DFT results

| Crystal | Space group | Theory | Remark | E_mix (ref. ZrTe2 and ZrS2, both P63mc) [meV per atom] |
|---|---|---|---|---|
| ordered ZrTe0.25S1.75 | Cm, no. 8 | vdW-DF-cx | doubtful: it includes the strain energy of another functional's geometry | 6.369 |